Computed values

tetragonal Sc3ZrSb2 (P-4m2), point defect Zr_{Sb}^×, 24-atom cell, from the pure elements; DFT-HSE06 (remark: doubtful: it includes the strain energy of another functional's geometry); defect formation energy: 4.36 eV
orthorhombic Ag14SnGe (Amm2), point defect V_{Ag}^× (site 5 of 7), 32-atom cell, from the pure elements; r²SCAN-L (remark: doubtful: it includes the strain energy of another functional's geometry); defect formation energy: 0.79 eV